Relaxed structures from a DFT study of Mg on Al's site at the Al core of the 30° Shockley partial in AlP (F-43m)

They can include metastable forms and reference structures, such as a clean host or a free molecule. Learned potentials proposed many of the starting structures, and made any amorphous part.

The defect in the dipole's cell (Al287MgP288, charge -1), relaxed in r2SCAN:
576
Lattice="20.7067 -18.9869 0.9243 19.6401 18.9869 -0.847 0 0 15.4947" pbc="T T T"
P 12.068 9.074 -0.364
Al 27.751 9.915 -0.3
P 16.599 5.917 -0.2
P 23.328 5.923 -0.162
Al 18.838 6.704 -0.165
Al 25.553 6.726 -0.216
P 18.821 9.077 -0.183
P 25.529 9.092 -0.223
Al 14.32 9.855 -0.25
Al 21.06 9.871 -0.175
P 14.346 12.234 -0.229
Al 16.596 13.024 -0.155
Al 23.31 13.042 -0.17
P 21.165 2.758 -0.083
Al 16.651 3.544 -0.131
Al 23.387 3.554 -0.102
P 21.072 12.242 -0.144
P 16.656 15.398 -0.071
P 23.355 15.412 -0.097
Al 14.545 0.389 0.03
Al 21.287 0.389 0.036
Al 18.913 16.203 -0.046
P 12.328 -0.399 0.089
Al 25.949 -2.777 0.235
Al 12.473 -2.758 0.253
P 28.299 -6.714 0.374
P 30.575 -3.476 0.384
Al 10.312 -5.88 0.451
Al 30.542 -5.88 0.465
P 10.255 -3.513 0.456
P 8.101 -6.718 0.579
Al 5.958 -2.767 0.695
Al 32.882 -2.782 0.746
P 6.135 -0.399 0.833
Al 3.924 0.399 0.911
P 33.219 -0.465 1.041
P 39.79 -0.409 1.032
Al 37.584 0.395 1.079
Mg 31.05 0.597 1.075
P 4.102 2.774 1.153
Al 6.378 3.539 1.223
P 6.423 5.922 1.319
Al 33.338 3.655 1.373
P 33.375 6.006 1.434
Al 8.687 6.669 1.491
P 10.998 2.697 1.606
P 31.126 2.977 1.577
P 13.209 5.9 1.647
Al 28.886 6.781 1.605
P 28.872 9.135 1.62
Al 10.941 9.881 1.553
Al 13.239 3.516 1.721
P 26.675 5.943 1.716
Al 15.455 6.692 1.724
P 15.449 9.07 1.699
Al 24.409 9.876 1.722
P 17.798 2.759 1.823
P 24.508 2.759 1.841
Al 20.028 3.547 1.84
Al 26.715 3.576 1.766
P 19.969 5.917 1.779
Al 22.201 6.71 1.772
P 22.177 9.078 1.759
Al 17.694 9.86 1.752
P 17.715 12.235 1.781
P 24.409 12.24 1.756
Al 19.959 13.031 1.801
P 20.015 15.404 1.879
Al 22.262 16.214 1.861
P 15.714 -0.4 1.969
P 22.43 -0.408 1.981
P 29.041 -0.418 2.007
Al 17.929 0.39 1.954
Al 24.645 0.391 1.969
P 18.094 -16.216 2.11
Al 20.332 -15.418 2.08
P 20.332 -3.559 2.099
Al 15.828 -2.766 2.108
Al 22.563 -2.776 2.111
Al 11.193 0.344 2.055
P 20.394 -13.044 2.159
Al 22.639 -12.258 2.172
Al 15.96 -12.215 2.207
P 15.953 -9.854 2.236
P 22.656 -9.883 2.199
Al 18.184 -9.075 2.196
Al 24.903 -9.108 2.244
P 18.158 -6.709 2.178
P 24.891 -6.733 2.218
Al 13.667 -5.922 2.244
Al 20.389 -5.927 2.167
P 13.613 -3.561 2.182
P 27.096 -3.58 2.204
Al 29.328 -2.745 2.249
Al 11.464 -9.067 2.349
Al 27.135 -5.95 2.288
P 29.409 -9.92 2.38
P 11.44 -6.706 2.361
P 31.666 -6.709 2.431
Al 6.997 -5.94 2.539
Al 9.225 -2.743 2.505
Al 33.928 -5.96 2.627
P 7.012 -3.589 2.616
P 33.978 -3.584 2.708
Al 36.245 -2.786 2.792
P 2.78 -0.396 2.841
Al 7.229 0.39 2.83
Al 0.565 0.399 2.9
P 36.429 -0.409 2.994
Al 34.23 0.424 2.998
P 9.309 -0.503 3.087
P 7.492 2.755 3.175
P 34.399 2.787 3.283
Al 32.243 6.761 3.385
Al 9.791 3.437 3.476
Al 29.99 3.671 3.5
P 9.811 5.847 3.46
P 29.999 6.018 3.534
P 12.066 9.068 3.512
Al 12.054 6.672 3.561
Al 14.316 9.854 3.626
Al 27.751 9.897 3.572
P 14.341 12.236 3.649
P 14.418 2.742 3.688
P 27.821 2.787 3.714
Al 16.651 3.54 3.742
P 16.598 5.912 3.674
P 23.325 5.921 3.708
Al 18.837 6.7 3.709
Al 25.549 6.724 3.656
P 18.819 9.072 3.691
P 25.526 9.087 3.65
Al 21.058 9.865 3.699
P 21.068 12.236 3.73
Al 16.593 13.024 3.717
Al 23.304 13.036 3.706
P 21.163 2.755 3.786
Al 23.381 3.553 3.768
P 16.647 15.401 3.799
P 23.342 15.406 3.784
Al 18.903 16.204 3.824
P 19.081 -0.404 3.895
P 25.743 -0.412 3.943
Al 14.622 0.375 3.923
Al 21.293 0.387 3.897
Al 27.931 0.423 3.869
P 21.435 -16.212 4.01
Al 23.691 -15.423 4.021
P 16.975 -3.562 4.041
Al 19.195 -2.771 4.022
P 12.432 -0.425 3.995
Al 16.993 -15.411 4.058
P 17.046 -13.038 4.133
P 23.754 -13.047 4.108
Al 19.283 -12.249 4.102
P 19.294 -9.877 4.13
Al 21.533 -9.093 4.132
P 21.515 -6.72 4.112
Al 17.028 -5.928 4.112
Al 23.756 -5.943 4.141
P 23.702 -3.569 4.07
Al 12.516 -2.784 4.142
Al 25.94 -2.781 4.107
Al 26.009 -12.272 4.176
P 26.033 -9.889 4.195
Al 14.825 -9.082 4.18
P 14.803 -6.721 4.166
P 30.545 -3.491 4.25
P 12.596 -9.872 4.257
Al 28.285 -9.11 4.296
P 28.29 -6.718 4.25
Al 10.348 -5.974 4.348
Al 30.536 -5.896 4.339
P 10.327 -3.632 4.391
P 8.108 -6.739 4.455
Al 5.938 -2.768 4.576
Al 32.825 -2.786 4.626
P 6.063 -0.396 4.75
Al 3.87 0.404 4.816
P 33.065 -0.4 4.931
P 39.754 -0.405 4.89
Al 37.541 0.401 4.944
P 4.09 2.777 5.039
Al 6.365 3.543 5.106
P 6.418 5.923 5.202
Al 33.356 3.631 5.251
P 33.353 5.982 5.31
Al 31.073 0.644 5.392
Al 8.684 6.668 5.365
Al 10.941 9.881 5.426
P 10.976 2.652 5.475
P 31.106 2.932 5.453
P 13.2 5.878 5.519
Al 28.875 6.774 5.481
P 28.871 9.122 5.492
Al 13.23 3.487 5.59
Al 26.697 3.578 5.644
P 26.665 5.941 5.59
Al 15.447 6.68 5.596
Al 22.203 6.705 5.647
P 15.445 9.06 5.57
P 22.174 9.072 5.633
Al 17.69 9.853 5.623
Al 24.405 9.863 5.598
P 24.399 12.225 5.63
P 17.811 2.758 5.694
P 24.494 2.758 5.714
Al 20.038 3.547 5.715
P 19.972 5.916 5.652
P 17.71 12.228 5.651
Al 19.953 13.025 5.672
P 20 15.398 5.748
Al 22.24 16.21 5.734
P 15.794 -0.413 5.844
Al 17.986 0.393 5.831
Al 24.605 0.391 5.848
P 22.401 -0.413 5.857
P 29.084 -0.4 5.853
Al 11.169 0.293 5.894
P 18.077 -16.213 5.985
Al 20.321 -15.416 5.954
P 20.388 -13.042 6.033
Al 22.635 -12.255 6.046
Al 20.384 -5.933 6.041
P 20.326 -3.564 5.974
Al 15.867 -2.779 5.982
Al 22.555 -2.78 5.986
Al 15.946 -12.231 6.082
P 15.942 -9.868 6.111
P 22.655 -9.88 6.073
Al 18.175 -9.084 6.069
Al 24.904 -9.103 6.123
P 18.152 -6.717 6.052
P 24.895 -6.724 6.095
Al 13.693 -5.955 6.118
P 13.664 -3.595 6.053
P 27.104 -3.554 6.082
Al 29.355 -2.77 6.144
Al 11.482 -9.136 6.221
P 11.487 -6.797 6.232
Al 27.141 -5.937 6.165
P 29.408 -9.922 6.255
P 31.664 -6.709 6.306
Al 6.989 -5.974 6.409
Al 9.221 -2.906 6.381
Al 33.92 -5.94 6.497
P 6.983 -3.622 6.491
P 33.956 -3.552 6.581
Al 36.234 -2.784 6.662
P 2.721 -0.4 6.72
Al 0.523 0.404 6.763
Al 7.097 0.387 6.755
P 36.379 -0.405 6.856
Al 34.174 0.429 6.962
P 9.198 -0.606 7.061
P 7.498 2.735 7.052
P 34.38 2.792 7.181
P 9.811 5.844 7.331
Al 32.242 6.744 7.279
Al 9.807 3.438 7.351
Al 29.973 3.662 7.428
P 29.996 6.007 7.398
Al 12.057 6.672 7.43
P 12.065 9.068 7.383
Al 27.748 9.882 7.446
P 16.602 5.914 7.545
Al 25.549 6.714 7.539
P 25.523 9.077 7.527
Al 14.315 9.855 7.493
P 14.339 12.238 7.51
P 14.432 2.745 7.554
P 27.805 2.784 7.58
Al 16.663 3.543 7.61
P 23.325 5.918 7.587
Al 18.84 6.701 7.581
P 18.819 9.072 7.563
Al 21.056 9.863 7.572
P 21.062 12.232 7.602
Al 16.591 13.022 7.586
Al 23.297 13.029 7.578
P 21.168 2.755 7.667
Al 23.388 3.551 7.653
P 16.644 15.397 7.663
P 23.322 15.396 7.652
Al 18.896 16.202 7.693
P 12.504 -0.45 7.77
P 19.092 -0.404 7.793
P 25.732 -0.41 7.79
Al 14.672 0.381 7.753
Al 21.302 0.387 7.791
Al 27.921 0.427 7.753
P 21.423 -16.209 7.883
Al 16.979 -15.41 7.937
Al 23.679 -15.416 7.901
P 16.987 -3.566 7.929
P 23.699 -3.568 7.944
Al 19.205 -2.772 7.905
P 17.036 -13.038 8.01
P 23.748 -13.041 7.984
Al 19.275 -12.248 7.976
P 19.289 -9.876 8.005
Al 21.529 -9.092 8.007
P 21.512 -6.72 7.987
Al 17.034 -5.933 7.994
Al 23.753 -5.94 8.017
Al 12.555 -2.814 7.992
Al 25.935 -2.775 7.988
Al 26.008 -12.277 8.061
P 26.033 -9.893 8.073
Al 14.826 -9.092 8.062
P 14.811 -6.731 8.053
P 28.292 -6.716 8.125
P 30.557 -3.49 8.137
P 12.6 -9.893 8.151
Al 28.285 -9.109 8.171
Al 10.371 -6.078 8.19
Al 30.538 -5.893 8.216
P 10.4 -3.761 8.195
P 8.107 -6.756 8.325
Al 5.908 -2.774 8.449
Al 32.83 -2.729 8.523
P 5.963 -0.404 8.653
Al 3.799 0.416 8.69
P 39.74 -0.406 8.753
Al 37.537 0.4 8.797
P 32.975 -0.357 8.861
P 4.086 2.779 8.911
Al 6.38 3.51 8.998
P 6.423 5.899 9.081
Al 33.31 3.625 9.157
P 33.352 5.981 9.204
Al 8.685 6.663 9.241
P 11.033 2.697 9.342
P 31.081 2.925 9.328
Al 10.941 9.882 9.3
P 9.267 -0.613 9.368
P 13.217 5.907 9.389
Al 28.881 6.769 9.357
P 15.45 9.071 9.439
P 28.873 9.119 9.366
Al 13.268 3.528 9.459
Al 26.724 3.563 9.545
P 19.971 5.918 9.526
P 26.673 5.93 9.469
Al 15.462 6.695 9.467
Al 22.202 6.708 9.522
P 22.176 9.076 9.507
Al 17.694 9.859 9.496
Al 24.408 9.87 9.471
P 17.709 12.232 9.523
P 24.407 12.234 9.5
Al 19.951 13.027 9.545
P 17.808 2.76 9.569
P 24.512 2.757 9.598
Al 20.036 3.548 9.59
P 19.993 15.398 9.619
Al 22.232 16.207 9.606
P 15.761 -0.405 9.725
P 22.428 -0.408 9.744
P 28.999 -0.423 9.669
Al 11.383 0.352 9.669
Al 17.963 0.393 9.712
Al 24.644 0.39 9.736
Al 20.313 -15.412 9.827
P 18.072 -16.215 9.854
P 20.384 -13.04 9.906
Al 22.63 -12.253 9.921
P 22.652 -9.879 9.947
Al 18.175 -9.082 9.949
P 18.154 -6.714 9.935
Al 20.387 -5.93 9.92
P 13.659 -3.586 9.937
P 20.332 -3.56 9.857
Al 15.864 -2.772 9.859
Al 22.562 -2.776 9.867
Al 31.057 0.65 9.924
Al 15.941 -12.23 9.965
P 15.943 -9.866 9.995
Al 24.901 -9.104 9.997
P 24.891 -6.727 9.968
Al 13.689 -5.949 9.995
Al 27.135 -5.941 10.04
P 27.092 -3.567 9.956
Al 29.329 -2.749 10.005
P 29.409 -9.925 10.127
Al 11.483 -9.131 10.11
P 11.483 -6.791 10.126
Al 9.258 -2.903 10.071
P 31.667 -6.707 10.18
Al 6.997 -5.955 10.276
P 7.011 -3.597 10.343
Al 33.928 -5.947 10.364
P 33.981 -3.567 10.438
Al 36.254 -2.786 10.535
Al 7.307 0.312 10.539
P 2.685 -0.404 10.592
Al 0.503 0.409 10.633
P 36.453 -0.416 10.724
Al 34.243 0.372 10.798
P 7.558 2.681 10.919
P 34.388 2.757 11.048
Al 9.839 3.439 11.229
P 9.822 5.846 11.201
Al 32.242 6.768 11.165
Al 30.035 3.695 11.314
P 29.997 6.04 11.286
Al 12.063 6.679 11.305
P 12.068 9.073 11.257
Al 27.75 9.901 11.313
P 14.428 2.757 11.431
P 16.603 5.919 11.42
Al 25.552 6.72 11.41
P 18.821 9.076 11.438
P 25.528 9.085 11.398
Al 14.32 9.855 11.366
Al 21.059 9.868 11.446
P 14.345 12.233 11.381
Al 23.303 13.038 11.448
P 21.166 2.757 11.54
P 27.863 2.767 11.469
Al 16.661 3.547 11.486
Al 23.387 3.552 11.525
P 23.327 5.921 11.459
Al 18.841 6.704 11.456
P 21.066 12.239 11.474
Al 16.595 13.022 11.463
P 16.655 15.396 11.542
P 23.339 15.405 11.515
Al 14.61 0.389 11.631
Al 18.906 16.203 11.573
P 12.415 -0.42 11.673
P 19.075 -0.4 11.67
P 25.769 -0.405 11.695
Al 21.292 0.389 11.662
Al 27.988 0.388 11.656
P 21.421 -16.206 11.751
Al 16.973 -15.417 11.809
Al 23.679 -15.413 11.773
P 16.974 -3.556 11.811
P 23.706 -3.565 11.822
Al 19.196 -2.768 11.782
P 17.04 -13.043 11.885
P 23.75 -13.039 11.856
Al 26.011 -12.277 11.93
Al 19.276 -12.249 11.853
P 19.292 -9.877 11.881
P 26.037 -9.891 11.943
Al 14.825 -9.075 11.942
Al 21.531 -9.091 11.882
P 14.802 -6.713 11.936
P 21.517 -6.718 11.864
Al 17.028 -5.923 11.872
Al 23.757 -5.937 11.892
Al 12.519 -2.785 11.855
Al 25.943 -2.771 11.867
P 12.598 -9.865 12.045
Al 28.289 -9.105 12.043
P 28.3 -6.709 11.996
Al 10.35 -5.974 12.047
P 10.335 -3.631 12.029
P 30.573 -3.464 11.996
Al 30.544 -5.874 12.085
P 8.109 -6.734 12.192
Al 5.933 -2.757 12.313
Al 32.873 -2.762 12.382
P 6.019 -0.389 12.431
Al 3.837 0.407 12.515
Al 31.145 0.66 12.531
P 39.777 -0.408 12.645
Al 37.579 0.401 12.677
P 33.211 -0.432 12.767
P 4.099 2.774 12.77
Al 6.399 3.497 12.847
P 6.43 5.891 12.939
Al 33.349 3.629 13.019
P 33.367 5.987 13.073
Al 8.688 6.662 13.109
P 11.028 2.71 13.227
P 31.136 2.916 13.232
Al 28.875 6.803 13.227
P 28.868 9.153 13.241
Al 10.941 9.884 13.172
P 9.121 -0.532 13.309
Al 13.258 3.531 13.339
P 13.217 5.911 13.265
P 26.675 5.937 13.339
Al 15.461 6.699 13.343
P 15.452 9.075 13.316
Al 24.409 9.874 13.343
P 17.801 2.761 13.445
Al 26.731 3.565 13.395
P 19.971 5.918 13.401
Al 22.202 6.709 13.395
P 22.177 9.077 13.38
Al 17.696 9.863 13.372
P 17.715 12.237 13.4
P 24.405 12.237 13.372
Al 19.959 13.033 13.421
P 24.514 2.762 13.466
Al 20.031 3.547 13.464
P 20.013 15.405 13.497
Al 22.26 16.214 13.479
P 15.71 -0.394 13.606
P 22.416 -0.408 13.612
P 29.228 -0.338 13.622
Al 11.219 0.346 13.578
Al 17.929 0.393 13.587
Al 24.627 0.393 13.598
P 18.083 -16.212 13.725
Al 20.321 -15.412 13.7
P 20.329 -3.559 13.729
Al 15.832 -2.76 13.735
Al 22.559 -2.775 13.738
P 20.393 -13.039 13.779
Al 22.637 -12.251 13.795
Al 15.951 -12.223 13.837
P 22.661 -9.875 13.82
Al 18.179 -9.078 13.822
P 18.155 -6.711 13.807
P 24.906 -6.715 13.84
Al 20.386 -5.928 13.793
P 13.617 -3.552 13.815
P 27.132 -3.538 13.827
P 15.948 -9.86 13.867
Al 24.909 -9.095 13.867
Al 13.668 -5.915 13.871
Al 27.153 -5.921 13.91
Al 29.379 -2.706 13.881
P 29.41 -9.926 13.998
Al 11.465 -9.062 13.985
P 11.443 -6.703 14.004
Al 9.204 -2.753 13.95
P 31.666 -6.706 14.05
Al 6.993 -5.947 14.148
Al 33.933 -5.966 14.239
P 7.003 -3.599 14.212
P 33.995 -3.598 14.312
Al 36.259 -2.788 14.413
Al 7.271 0.363 14.372
P 2.763 -0.398 14.469
Al 0.555 0.402 14.521
P 36.516 -0.422 14.605
Al 34.33 0.396 14.684
P 7.531 2.722 14.802
P 34.419 2.777 14.923
Al 32.242 6.781 15.019
Al 9.819 3.451 15.098
P 9.818 5.856 15.078
P 29.998 6.045 15.137
Al 30.017 3.7 15.172
Al 12.061 6.68 15.18
P 14.416 2.757 15.31
P 27.845 2.782 15.337
P 19.069 -0.4 15.533
P 25.765 -0.41 15.537
Al 27.967 0.407 15.515
P 21.434 -16.21 15.624
Al 23.692 -15.422 15.638
Al 16.998 -15.409 15.685
P 23.756 -13.045 15.727
Al 19.287 -12.246 15.725
P 21.52 -6.717 15.733
Al 17.024 -5.92 15.739
P 16.965 -3.554 15.675
P 23.71 -3.565 15.689
Al 19.189 -2.767 15.65
P 17.054 -13.036 15.756
Al 26.015 -12.277 15.789
P 19.299 -9.874 15.753
P 26.038 -9.892 15.811
Al 14.824 -9.068 15.808
Al 21.537 -9.089 15.754
P 14.796 -6.706 15.798
Al 23.76 -5.938 15.761
P 12.592 -9.847 15.898
Al 28.289 -9.108 15.913
